Calculated properties

HSE03 run on tetragonal AuAgIn (I4mm, No. 107), neutral In-site vacancy (V_{In}), supercell of 27 atoms finished: N(E) within ~0.4 eV of EF = 0.291 states/eV per atom
r2SCAN meta-GGA run on tetragonal Ti2Ir6B (P4/mmm, No. 123), neutral Ir antisite on the Ti site (Ir_{Ti}), supercell of 36 atoms finished: N(E) within ~0.4 eV of EF = 0.573 states/eV per atom
r2SCAN+D4+SOC run on trigonal In3SbTe2 (IST) (P-3m1, No. 164), Te-site Se (Se_{Te}), site fraction 1/8 finished: energy of substitution = -0.2 eV
r2SCAN meta-GGA run on orthorhombic Al2NP (Pmc21, No. 26), P-site C (C_{P}), with 12.5% carbon finished: cell parameter a = 3.372 Å, lattice parameter b = 6.027 Å, cell length c = 5.596 Å, mean distance between the dopant and its 4 nearest neighbours = 1.996 Å, relative change in mean atomic volume = -3.607 %
r2SCAN+rVV10 run on AuNbS3 (P21/m) (remark: doubtful: it includes the strain energy of another functional's geometry) finished: formation energy from the elements = -0.8 eV atom⁻¹
HISS run on hexagonal Y3PdIn2Al3 (P-62m, No. 189), (10-10) face, 6.2 Å thick film finished: vacuum work function = 3.5 eV
GGA-PBEsol run on tetragonal YTi2Al4 (I4/mmm, No. 139), (1 0 0) face, 10.3 Å thick film finished: γ_surf = 1.9 J m⁻²
HSE06 hybrid DFT run on tetragonal Fr2MoOCl5 (I4mm, No. 107), (1 0 0) face, 7.3 Å thick film finished: theoretical energy band gap = 2.9 eV